First-principles data

| crystal | space group | system | theory | remark | result |
|---|---|---|---|---|---|
| reaction Ru(tmm)* + O* → Ru(CH2C(CH)CH2)* + OH* on Ru(10-15) | - | tmm: trimethylenemethane | harmonic transition-state theory on RPBE//rev-vdW-DF2 | - | log10(k_f/s⁻¹) at 200 °C, per site at unit coverages -7.4; log10(k_f/s⁻¹) at 300 °C, per site at unit coverages -4.0; log10(k_f/s⁻¹) at 400 °C, per site at unit coverages -1.5; log₁₀(k_−1/s⁻¹), reverse step, per site with θ = 1 for each reacting adsorbate, T = 300 °C 0.1 |
| step in which adsorbed CH3CO and adsorbed O react to give adsorbed CH2CO and adsorbed OH on Mo(110) | - | - | harmonic transition-state theory on RPBE//rev-vdW-DF2 | - | log10(k_f/s⁻¹) at 200 °C, per site at unit coverages -2.8; log10(k_f/s⁻¹) at 300 °C, per site at unit coverages -0.2; log10(k_f/s⁻¹) at 400 °C, per site at unit coverages 1.7; log₁₀(k_−1/s⁻¹), reverse step, per site with θ = 1 for each reacting adsorbate, T = 300 °C 8.9 |
| single Ag adatom on the Cu(100) surface | - | adsorbed without reacting with the surface | r2SCAN+rVV10 | this method missed its lab check | atomic binding energy to the surface, referenced to the atom in vacuum (positive if bound) 2.84 eV |
| monoclinic HfO2 | P21/c | Li on Hf's site, charge -3, no free-carrier scattering, 1e20 defects/cm³ | HSE06 (partly with r2SCAN force constants) + T-matrix and Boltzmann transport | the same calculation in r2SCAN missed its lab check on dopants that give free carriers; the host's anharmonic force constants fit less well than usual; rough, as an atom is too loosely held to be harmonic | average inverse relaxation time for phonon-defect scattering at 1.5 THz (mass term only) 0.88 ns⁻¹; average inverse relaxation time for phonon-defect scattering at 2 THz (mass term only) 2.6 ns⁻¹; average inverse relaxation time for phonon-defect scattering at 3 THz (mass term only) 14 ns⁻¹; average inverse relaxation time for phonon-defect scattering at 4 THz (mass term only) 38 ns⁻¹; average inverse relaxation time for phonon-defect scattering at 6 THz (mass term only) 53 ns⁻¹; average inverse relaxation time for phonon-defect scattering at 8 THz (mass term only) 17 ns⁻¹ |
| isolated He⁰–Pd⁰ atom pair | - | lowest electronic state found, head-on collision, vs. center-of-mass energy | scalar-relativistic PBE0 | not checked against measurements | r_min at 1000 eV 0.2724 Å; r_min at 3000 eV 0.1534 Å |
| NbP | No. 109 | unsupported (100) film with a thickness of 1.17 nm, made, 7 monolayers | RPBE on rescaled r2SCAN geometries | functionals differ widely on its moments | electronic density of states at the Fermi energy, N(E_F) 0.481 states/(eV atom) |
| the gas-phase reaction Ti(NEtMe)4 + H2O → Ti(NEtMe)3(OH) + HNEtMe | - | - | PBE0-D3(BJ) | not checked against measurements | ΔH_298K for the reaction -49.0 kJ mol⁻¹; ΔS(298 K, 1 bar) for the reaction 40 J/(mol K) |
| Rh(C2H4)2Cp adsorbed on Rh(111) precovered with 12.7 H per nm² | - | surface cell area 1.57 nm² | rev-vdW-DF2 | this method missed its lab check on clean surfaces | formation energy (against Rh(C2H4)2Cp(g)) -1.07 eV; change in adsorption energy relative to the clean surface (positive = weaker binding) 0.34 eV |
| AsH3 adsorption on clean P4_2/mnm SnO2(110) | - | adsorbed without dissociation, 0.78/nm² | ωB97M-V//r2SCAN+rVV10 | not checked against measurements; depends on the slab's thickness; at best metastable, as a reacted form is lower in r2SCAN+rVV10 | energy of adsorption, negative when adsorption is favorable -1.17 eV |
| the gas-phase dissociative ionization e⁻ + PH2(SiMe3) → PH(SiMe3) + H⁺ + 2 e⁻ | - | - | PBE0-D3(BJ)//ωB97X-D3(BJ) | not checked against measurements | 0 K thermochemical limit for the reaction 16.99 eV |
| amorphous InGaZnO4 of low density (5.24 g/cm³) | - | H atom (neighbours Ga at 1.64 Å (which has 3 O), Ga at 1.80 Å (3 O); nearest O at 2.67 and 2.82 Å) at an O vacancy holding one H (charge +1; as H on metal; the missing O was bonded to 2 Ga and 1 Zn; nearest metals Ga at 1.8 Å, Ga at 1.9 Å, Zn at 2.6 Å, Zn at 3.0 Å and Zn at 3.2 Å) | HSE06 on r2SCAN geometries | such values missed their lab check, which had only other elements; a learned potential made the glass | ²H quadrupole coupling constant C_Q 0.066 MHz; electric field gradient asymmetry parameter 0.42 |
| the gas-phase dissociative electron attachment e⁻ + CuBr → Cu⁻ + Br | - | - | ωB97M-V//ωB97X-D3(BJ) | not checked against measurements; includes a large, rough spin-orbit shift | 0 K thermochemical limit for the reaction 2.17 eV |
| aqueous equilibrium [Co(H2O)6]²⁺ + C10H12N2O8⁴⁻ ⇌ [Co(C10H12N2O8)(H2O)]²⁻ + 5 H2O | - | ligand, in any protonation state: ethylenediaminetetraacetate | r2SCAN-D4/SMD//B3LYP-D4 with 12 explicit outer waters | the same calculation in ωB97M-V/SMD missed its lab check; the method's mean absolute error on like measurements is 1.9 log units | log K for binding at 25 °C 36.9 |
| aqueous oxidation of the Si-C bond of SiF3-CH3 (a cluster model of a low-k organosilicate) by HO2⁻ | - | 1 M etchant, +3 explicit H2O, multi-step oxidation | PBE0-D3(BJ)/SMD//B3LYP-D4 | this method missed its lab check; the change with temperature is unreliable; B3LYP-D4 and ωB97M-V disagree, so the saddle may be misplaced | decadic logarithm of the Eyring–Polanyi rate per bond in s⁻¹ at 80 °C with etchant at 1 mol dm⁻³ -3.0 |
| H/Si(100)-(2×1) at one H per dimer atom | - | butylphosphonic acid adsorbed, 1.18 nm² supercell | optB88-vdW//r2SCAN+rVV10 | not checked against measurements | molecular adsorption energy, E(surface + molecule) − E(surface) − E(molecule) -0.83 eV |
| gas-phase release of a singly charged fluorine cation from RhF3⁺ to form RhF2 | - | - | ωB97M-V//ωB97X-D3(BJ) | not checked against measurements; a ground state's spin is unsure | fragmentation energy at 0 K 8.19 eV |
| a-SiO2 (4.1 OH/nm²) | - | reaction [C2H3O2]* + HfCl4 → Cl* + [C2H3O2]HfCl3 at a full inhibitor layer of acetic acid (bound by AcOH + OH* → C2H3O2* + H2O; 3.4 per nm²), less one molecule per cell,, 1.45 nm² supercell | optB88-vdW//r2SCAN+rVV10 | not checked against measurements; one patch of a glass that a learned potential made; the slab has a lower form | apparent barrier (transition state vs. separated reactants) 0.12 eV; activation barrier from the adsorbed state 1.37 eV; adsorbed-product state energy with respect to the isolated reactants -0.90 eV; reaction energy including product desorption, relative to the separated reactants 0.20 eV |
| interstitial N in an W(110)-electroded amorphous SiO2 stack with an areal O excess of 1.8 nm⁻² | - | 1.3 Å from the outermost electrode layer at interface 1, areal density 8.8×10¹³ cm⁻² | r2SCAN meta-GGA | one site in one model; not checked against measurements | E^f at E_F of the metal electrode, vs. N2 molecules -1.71 eV |
| NH3/Cl/Si0.5Ge0.5(100)-(2×1) with 1 ML Cl, i.e. one Cl per surface dimer atom | - | adsorbed without dissociation, 0.82/nm² | RPA@PBEsol//r2SCAN+rVV10 | not checked against measurements; one random arrangement of the alloy | energy of adsorption, negative when adsorption is favorable -0.35 eV |
| the gas-phase reaction Hf(NHtBu)4 → Hf(NH2)(NHtBu)3 + Me2C=CH2 | - | - | PBE0-D3(BJ) | - | absolute value of the TS imaginary frequency 781 cm^-1; length of the C-H bond being cleaved at the first-order saddle point 1.741 Å; length of the N-C bond being cleaved at the first-order saddle point 1.564 Å; interatomic distance between nitrogen and hydrogen in the transition state, for the bond that forms 1.122 Å |
| clean (111) surface of platinum | - | reaction C5H14NSi* + H2O → SiMe3(NMe2) + OH* at a full inhibitor layer of (dimethylamino)trimethylsilane (bound by SiMe3(NMe2) → SiC5H14N* + ½ H2; 1.8 per nm²), 1.67 nm² supercell, gas pressure 10 Pa | transition-state theory on optB88-vdW//r2SCAN+rVV10 | r2SCAN+rVV10 missed its lab check on layers' densities and losses | activation energy for reaction out of the adsorbed state from the Arrhenius equation at 250 °C 1.39 eV; base-10 logarithm of the unimolecular rate constant from the adsorbed state in s⁻¹ at 250 °C -2.3; log10(k_rev/s⁻¹) at 250 °C 5.0; Arrhenius-form activation energy for release of the gaseous product from the surface at 250 °C 1.05 eV; base-10 logarithm of the product desorption rate constant in s⁻¹ at 250 °C 8.8; log10 of the reaction probability per impingement at T = 250 °C -14.6 |
| WH2 + O⁻ channel of DEA to gaseous W(O)H2 | - | - | CCSD(T)//ωB97X-D3(BJ) | not checked against measurements; some of this molecule's thresholds have a large triples correction | 0 K thermochemical limit for the reaction 6.28 eV |
| AlN | No. 186 | ordered alloy formed by replacing 1 out of every 8 Al atoms with Ga, wurtzite phase, neutral Al7GaN8 cell with P3m1 symmetry, sheared on the (10-10) plane in the [-12-10] direction, all other stresses relaxed to zero | DFT (PBEsol) | - | true shear stress at a shear strain of 1.4% 1.67 GPa; true shear stress at a shear strain of 3.5% 4.14 GPa; true shear stress at a shear strain of 7% 8.01 GPa; true shear stress at a shear strain of 10.5% 11.4 GPa; true shear stress at a shear strain of 14% 14.2 GPa; true shear stress at a shear strain of 17.5% 16.1 GPa |
| ferroelectric LiNbO3 | R3c | As on O's site | r2SCAN with HSE06 band edges | a further charge may be stable; this method missed its lab check | highest stable charge state 3 e; lowest value of q among the stable charge states -1 e |
| MgO | - | N_i migration, path: the lowest for long-range travel, charge +1 | DFT (PBEsol) | the supercell may bias an open shell's anisotropy; not checked against measurements | dE_m/dε for in-plane biaxial strain, (001) plane (ε > 0 in tension, min. over orientations) -111 meV/%; dE_m/dε for in-plane biaxial strain, (001) plane (ε > 0 in tension, max. over orientations) 55 meV/%; lower limit over orientations of the slope of hopping barrier versus tensile strain, uniaxial loading along [110] -106 meV/%; largest (most positive) strain coefficient of the migration energy among orientations, under uniaxial tension along [110] 26 meV/% |
| GaN | - | Nb-for-Ga substitution, charge state +2 | r2SCAN meta-GGA | - | on-site force constant of Nb along the softest direction 31.7 eV/Å²; on-site force constant of Nb along the intermediate principal axis 35.8 eV/Å²; on-site spring constant k_max of niobium in the direction of greatest stiffness 35.8 eV/Å² |
| gas-phase reaction Al(EtCp)I2 → AlI2 + EtCp | - | - | optB88-vdW//PBE0-D3(BJ) | not checked against measurements | ΔH_298K of reaction 280.2 kJ mol⁻¹ |
| gas-phase dissociative ionization e⁻ + SnEt → Sn⁺ + C2H5 + 2 e⁻ | - | - | CCSD(T)//ωB97X-D3(BJ) | not checked against measurements | 0 K thermochemical limit for the reaction 9.17 eV |
| orthorhombic (Pca2_1) ZrO2(001) ferroelectric capacitor with Ti-terminated TiN(111) electrodes at zero bias | - | 8 cation planes thick, rock-salt TiN strained to fit the film, abrupt single-domain model, polarization counted from cubic fluorite, at the interface that the polarization points away from | r2SCAN+rVV10 | not checked against measurements | areal density of contacts between oxygen in the film and titanium in the electrode 22.5 per nm²; d_min(O_film–Ti_electrode) 2.07 Å; average O(film)–Ti(electrode) contact distance 2.15 Å; areal density of contacts between zirconium in the film and titanium in the electrode 26.3 per nm²; d_min(Zr_film–Ti_electrode) 2.91 Å; average Zr(film)–Ti(electrode) contact distance 3.45 Å |
| gas-phase reaction Al(CH3)3 → Al(CH3)2 + CH3 | - | - | r2SCAN-D4//PBE0-D3(BJ) | not checked against measurements | ΔH_298K of reaction 319.9 kJ mol⁻¹ |
| Hf0.5Zr0.5O2, tetragonal, S.G. P42/nmc, 6.25% of cation sites occupied by Si | - | polar-phase (111) in-plane lattice, ε_∥ = +3%, this phase in its lowest-energy epitaxial orientation, single quasirandom Hf15Zr15Si2O64 supercell | r2SCAN+rVV10 | this method missed its lab check; the tetragonal cell is distorted, and is tetragonal only on average | E_rel (reference: monoclinic film) -29.3 meV per formula unit |
| amorphous gallium-zinc oxide (1:1 Ga:Zn) | - | O atom (bonded to 1 Ga and 3 Zn at 1.86 to 2.11 Å), sample 2, generated by quenching, no defect introduced | HSE06 on r2SCAN geometries | such values missed their lab check; a learned potential made the glass | C_Q (e²qQ/h) of ¹⁷O 2.96 MHz |